DFT results

interfacial S in the Mo(110)/two-layer graphene coincidence supercell, 1 solute per 1.12 nm², 16:22 surface-cell coincidence, twist 6.2°, graphene strain -0.1% and -2.6%; r2SCAN+rVV10 (remark: the same calculation in r2SCAN missed its lab check; an idealized interface, with no sites tried inside the graphene); Rice-Wang change in the work of separation per solute atom (negative if embrittling) (solute on the graphene fracture surface): 3.76 eV; change in the work of separation per area (solute on the graphene fracture surface): 0.54 J/m²
diffusion of the O self-interstitial along the Σ13 (510)[001] symmetric tilt grain boundary in rock-salt MgO, charge state -2; DD-PBE0 (remark: the same calculation in r2SCAN missed its lab check; no finite-size charge correction); migration barrier (along [001]): 0.51 eV
low-cristobalite SiO2(101) (single-silanol coverage: 4.9 nm⁻²), band of the Si-O stretch of OH bonded to Si (mixed with the bend of OH bonded to Ge; motion of the slab's own bonds; 4 modes per cell) at the reacting site before the step Ge-O-H* + Hf(NMe2)4 → Ge-O-Hf(NMe2)3* + HNMe2 (earlier: GeCl4 binds at O-H and loses Cl as HCl, then H2O replaces the grafted group's Cl with OH, releasing HCl (three times)), 1.6 nm² surface cell; r2SCAN+rVV10; mean length of the stretching bonds: 1.627 Å; Cartesian force constant between the bond's two atoms (along the bond): 26.4 eV/Å²; share of the named motion in the band: 59 %
fluorine-passivated Si0.5Ge0.5(100)-2×1 surface with a single F bonded to every dimer atom, etch step F2(g) → F (on a further Ge and a further Ge) + F (on the site's own Ge), with the surface's Ge-Ge parted (the first reaction of F2 near the Ge-Si back bond of (*Ge)(*Si)GeF2; once the site has reacted with 1 F2), at a site with one Ge that starts bonded to F at 1.72, F at 1.78, Si at 2.40 and Ge at 2.43 Å, 1.22 nm² cell; r2SCAN+rVV10 (remark: not checked against measurements; one random arrangement of the alloy); adsorption energy before reaction (negative if bound): -0.15 eV; reaction energy (from the separated reactants to the product): -4.93 eV
amorphous HfO2 with 6.7 OH per nm², band of the bend of OH bonded to two Hf (the 4th highest in wavenumber of 4 such; one mode per cell) at the reacting site after the step O-H* + MoO2Cl2 → O-MoO2Cl* + HCl, 1.2 nm² cell; rev-vdW-DF2 (remark: not checked against measurements; one small patch, and a learned potential made the glass; the product may have lower forms); infrared intensity (per cell, field normal to the surface): 3.6 km/mol
Nb on Ni's site in amorphous Ni60Nb40, mean over sites; r²SCAN (remark: not checked against measurements; a learned potential made the glass; only 2 sites gave a value); substitution energy (against bulk Nb and bulk Ni): 1.06 eV
Nb (Im-3m), Ir_i migration; RPBE on r2SCAN geometries (remark: not checked against measurements); solution energy at the highest saddle (against bulk Ir): 1.96 eV
amorphous Ga-Zn oxide (Ga:Zn = 5:1), Ga atom (bonded to 6 O; 3.63 Å from the defect) at an O vacancy with two H 2.7 and 4.2 Å away (charge +2; as one H on metal and a hydroxyl; the missing O was bonded to 3 Ga; the metals nearest to the vacant site are Ga at 2.0 Å, Ga at 2.1 Å, Ga at 2.4 Å, Ga at 2.8 Å and Ga at 3.4 Å); r²SCAN (remark: such values missed their lab check; a learned potential made the glass); quadrupole coupling C_Q of ⁷¹Ga: 18.5 MHz; field-gradient asymmetry η: 0.06